Simulation summary

crystal  space group  theory  splitting (bipolar) [eV]
monoclinic sodium cobalt silicate  -  r2SCAN  0.00
orthorhombic Mn2SnS4  Cmmm, no. 65  r2SCAN  0.00
monoclinic KNiVF5  C2/m, no. 12  r²SCAN+rVV10  0.00
Mn12F23  Imm2  r²SCAN+U+rVV10  1.18